Task: estimate the r2SCAN on HSE06 geometries result for the Mg<sub>In</sub>-F<sub>i</sub> complex in bixbyite In<sub>2</sub>O<sub>3</sub> in Ia-3 (charge -1, spin 1/2, on the In site with 6 O at a mean 2.18 Å, about C1 symmetry, nucleus: O with 3 In at 2.12 to 2.18 Å and 1 Mg at 2.19 Å, 2.61 Å from the atom with the most spin) (remark: a lower, rearranged state exists).
Answer: quadrupole coupling eQVzz/h of ¹⁷O 1.37 MHz and net spin on the atom (in its Voronoi cell) 0.093 electrons

Q: What does r2SCAN on HSE06 geometries give for Co<sub>Hf</sub> in ordered Hf<sub>0.5</sub>Zr<sub>0.5</sub>O<sub>2</sub> in Pc (polar orthorhombic phase, Hf and Zr in alternate (001) planes, charge -2, spin 3/2, about C1 symmetry, nucleus: O with 2 Zr at 1.98 to 2.08 Å and 1 Co at 2.13 Å, 2.13 Å from the atom with the most spin, mean of 2 alike)?
A: The quadrupole coupling eQVzz/h of ¹⁷O is 1.32 MHz and the net spin on the atom (in its Voronoi cell) is 0.041 electrons.

Q: What does r2SCAN on HSE06 geometries give for F on O's site next to Ge on Zr's site in monoclinic ZrO2 in P21/c (charge 0, spin 1/2, on the O site with 3 Zr at a mean 2.09 Å, about C1 symmetry, nucleus: O with 3 Zr at 2.11 to 2.19 Å, 2.43 Å from the atom with the most spin) (remark: this charge is never the stable one)?
A: The quadrupole coupling eQVzz/h of ¹⁷O is -0.53 MHz and the net spin on the atom (in its Voronoi cell) is 0.057 electrons.

Q: What does PBEsol on HSE06 geometries give for the F<sub>O</sub>-Y<sub>Ti</sub> complex in anatase (TiO<sub>2</sub>) (charge +1, spin 1/2, about C2v symmetry, nucleus: O with 3 Ti at 1.92 to 1.99 Å, 2.69 Å from the atom with the most spin, mean of 4 alike) (remark: a lower, rearranged state exists; the sign means little, as η is near 1)?
A: The quadrupole coupling eQVzz/h of ¹⁷O is 1.12 MHz.

Q: What does r2SCAN on HSE06 geometries give for the Hf<sub>Al</sub>-Hf<sub>Al</sub> complex in alpha-Al<sub>2</sub>O<sub>3</sub> in R-3c (charge 0, spin 1, about Ci symmetry, nucleus: O with 3 Al at 1.83 to 1.98 Å and 1 Hf at 2.08 Å, 2.08 Å from the atom with the most spin, mean of 2 alike) (remark: the ground state is unsure; the sign means little, as η is near 1)?
A: The quadrupole coupling eQVzz/h of ¹⁷O is -1.97 MHz.

Task: estimate the DD-PBE0 on HSE06 geometries result for Si on Hf's site next to Zr on Hf's site in HfO2 in Pca21 (charge -1, spin 1/2, about C1 symmetry, nucleus: O with 1 Si at 1.68 Å and 2 Hf at 2.17 to 2.22 Å, 1.68 Å from the atom with the most spin) (remark: the electron may be partly the host's own; the sign means little, as η is near 1).
Answer: quadrupole coupling eQVzz/h of ¹⁷O 3.22 MHz

Task: estimate the r2SCAN on HSE06 geometries result for Ni on Zn's site in wurtzite ZnO in P63mc (charge 0, spin 1, about Cs symmetry, nucleus: O with 1 Ni at 1.97 Å and 3 Zn at 1.97 to 1.98 Å, 1.97 Å from the atom with the most spin).
Answer: quadrupole coupling eQVzz/h of ¹⁷O -0.50 MHz and net spin on the atom (in its Voronoi cell) 0.069 electrons

Task: estimate the r2SCAN on HSE06 geometries result for the Al<sub>Si</sub>-F<sub>O</sub> complex in Si<sub>2</sub>N<sub>2</sub>O in Cmc2<sub>1</sub> (charge -1, spin 1/2, about C1 symmetry, nucleus: O with 2 Si at 1.62 to 1.63 Å, 3.9 Å from the atom with the most spin) (remark: this charge is never the stable one).
Answer: quadrupole coupling eQVzz/h of ¹⁷O -5.12 MHz and net spin on the atom (in its Voronoi cell) 0.005 electrons